Calculated properties

Formula  Symmetry  System  Theory  Remark  Result
GaN  -  ruthenium dopant on a gallium site, charge +2, spin 1/2, about Cs symmetry, nucleus: Ga with 4 N at 1.93 to 2.03 Å, 3.26 Å from the atom with the most spin  HSE  the isotropic part lacks core polarization  isotropic hyperfine parameter a(⁶⁹Ga) 9.60 MHz; Ga-69 dipolar hyperfine constant A$_{dip}$ (A∥ = A$_{iso}$ + 2A_dip) 6.30 MHz
Ta4N5  I4/m  interstitial Nb  RPBE on r2SCAN geometries  not checked against measurements  solution energy of Nb relative to bulk Nb 0.78 eV
Si vacancy decorated with 3 H atoms near the SiO$_2$/Si(001) interface, model 2  -  Si side of interface 1, d = 2.7 Å  HSE  one site in one model; includes a wider rearrangement of the stack; not checked against measurements  defect passivation energy with chemical potentials set by H$_2$ molecules (Fermi energy at Si midgap, negative if exothermic) -1.91 eV
1.4×10²¹ cm⁻³ Cd-doped InAlP$_2$ (P-4m2 host, In-site dopant fraction 12.5%)  -  periodically doped ordered alloy, neutral impurities, r2SCAN cell parameters from before doping, excluding SOC  TASK on r2SCAN geometries  the same calculation in HSE06 missed its lab check; the band edge that is followed isn't the host's outermost in this method  calculated doping-induced change in the separation of the host-like conduction and valence band edges -0.046 eV
amorphous Ga2O3  -  O atom (bonded to 3 Ga; 1.60 Å from the defect) at an O vacancy holding two H (charge +2; as one H on metal and a hydroxyl; the missing O was bonded to 3 Ga; nearest metals Ga at 1.7 Å, Ga at 2.1 Å, Ga at 2.9 Å, Ga at 3.3 Å and Ga at 3.4 Å)  r²SCAN  such values missed their lab check; a learned potential made the glass; the sign means little, as η is near 1  nuclear quadrupole coupling constant C_Q of ¹⁷O -3.90 MHz; quadrupole asymmetry parameter η 0.98
corundum (Al$_2$O$_3$)  -  aluminum vacancy complexed with a carbon dopant on an aluminum site, charge +2, spin 2, about C1 symmetry, nucleus: O with 3 Al at 1.87 to 1.94 Å, 9.35 Å from the atom with the most spin, mean of 2 alike  DD-PBE0 on HSE06 geometries  the ground state is unsure  a$_{iso}$(¹⁷O) -13.6 MHz; anisotropic part b of the ¹⁷O hyperfine interaction (A∥ = a$_{iso}$ + 2b) -31.5 MHz; ¹⁷O quadrupole coupling constant -13.9 MHz; Voronoi atomic spin population ρ 0.814 electrons
initially bare Ir(100), after adsorbing 6.8 Cl per nm²  -  removal of one surface atom as Ir(g), 1.18 nm² cell  rev-vdW-DF2//r2SCAN+rVV10  not checked against measurements; an upper bound  removal energy at the easiest site found, with any ligands taken from the surface 8.14 eV
HN(CH$_3$)$_2$ adsorbed on the Al/Cu-terminated (001) surface of η2-CuAl, indexed with b < c < a  -  -  optB88-vdW//rev-vdW-DF2  the same calculation in rev-vdW-DF2 missed its lab check  adsorption energy E$_{ads}$ (negative = bound) -1.46 eV; E$_{form}$ (ref. CH$_4$(g), NH$_3$(g), H$_2$(g)) 0.42 eV
amorphous In-Ga oxide (In:Ga = 3:1)  -  metal with a share of the trapped electrons at interstitial H (charge -1; with two electrons trapped on metals)  LAK ΔSCF on r2SCAN geometries  not checked against measurements; a learned potential made the glass; without the cell's charged background, about 0.2 eV higher per unit of positive charge; some sites may ionize in a larger cell; some sites aren't minima in HSE06; some sites include a lasting rearrangement of the glass; most sites are probably less stable than at charge +1  average Ga 2p chemical shift at 8 gallium sites from the mean gallium binding energy in the defect-free film -0.50 eV; minimum Ga 2p core-level binding-energy shift over 8 Ga sites (relative to the Ga mean in the defect-free film) -0.93 eV; shift in Ga 2p core-electron binding energy (ΔCEBE) from the Ga average of the film without defects, maximum of 8 gallium sites -0.20 eV
perovskite CaTiO3 with 1 Bi for Ca and 1 Li for Ca in 8 formula units  -  lowest arrangement found, stress-free, space group Pm, pseudocubic axes a ≤ b ≤ c  GGA-PBEsol  the same calculation in r2SCAN+rVV10 missed its lab check; the perovskite cell's tilts and polarity may come from its cation order; the cell is polar, so this may be a frozen ferroelectric's response  polar soft-mode frequency ω$_{SM}$ along a 61 cm⁻¹; frequency of the b-polarised soft phonon 70 cm⁻¹; soft phonon frequency for polarization along c 70 cm⁻¹; Δε$_{soft}$/ε$_{ion}$ along a 0.29; ratio of the soft-mode dielectric strength to the ionic permittivity along b 0.16; soft-mode fraction of the ionic dielectric tensor component ε$_{ion}$,cc 0.11
amorphous Al2O3 on amorphous InGa3Zn2O8  -  O atom (bonded to 2 Al at 1.73 to 1.75 Å with an angle of 98°; 1.6 Å from the defect's centre; 2.7 Å into the amorphous Al2O3 from the interface) at an O vacancy (charge +2; 1.2 Å into the amorphous Al2O3 from the interface) in a stack  PBEsol ΔSCF on HSE06 geometries  atoms' shifts narrowly missed their lab check; one small model of the interface; includes a wider rearrangement of the stack; atoms move off their sites  O 1s CLS vs. the same atom with the defect absent 0.62 eV; O 1s chemical shift due to initial-state effects, relative to the same atom in the defect-free system 0.53 eV; final-state contribution to the O 1s core-level shift relative to the same atom without the defect 0.09 eV
polar orthorhombic (Pca21) HfO2 with Sr on 3.12% of the cation sites, compensating vacancies on 1.56% of the O sites and uncompensated vacancies on 3.12% of the O sites  -  stress-free, one quasi-random Hf31SrO61 cell, lowest unconstrained path found for polarization reversal in 32 formula units  r2SCAN+rVV10  not checked against measurements; may be too high; the saddle is unconfirmed; a path that begins at a vacancy wasn't tried  polarisation switching barrier 62.0 meV per formula unit
amorphous Ga-Zn oxide (Ga:Zn = 5:1)  -  Ga atom (bonded to 5 O at 1.87 to 1.97 Å), defect-free, quenched sample 6  LAK on r2SCAN geometries  such values missed their lab check; a learned potential made the glass  ⁷¹Ga quadrupole coupling C_Q (eQV_zz/h) 12.2 MHz
O diffusion along the coincidence interface of Ir(111) with bcc Ta(110)  -  6:5 surface unit cells, twist angle 19.5°, in-plane strain in Ta of 0.8% and -1.3%  GGA-PBEsol  the same calculation in r2SCAN missed its lab check; an idealized interface; the defect probably lies lower away from the interface  interstitial O E$_m$ ∥ [$\bar{1}$01] 0.07 eV; interstitial O E$_m$ ∥ [1$\bar{2}$1] 3.75 eV
gaseous BCl(NH2)  -  name: amidochloroboron  binary-encounter-Bethe (BEB) theory on G0W0 levels//ωB97X-D3(BJ)  not checked against measurements  k$_{iz}$ (Maxwellian, T$_e$ = 2 eV) 2.7e-16 m³/s; k$_{iz}$ (Maxwellian, T$_e$ = 3 eV) 1.9e-15 m³/s; k$_{iz}$ (Maxwellian, T$_e$ = 5 eV) 1.2e-14 m³/s; k$_{iz}$ (Maxwellian, T$_e$ = 10 eV) 5.8e-14 m³/s
bulk ZnF2  P42/mnm  etch reaction ZnF2(s) + CF3COOH(g) → ZnF(CF3COO)(g) + HF(g)  ωB97M-V//r2SCAN+rVV10  only r2SCAN+rVV10 has a lab check's verdict  overall ΔE per removed atom 2.59 eV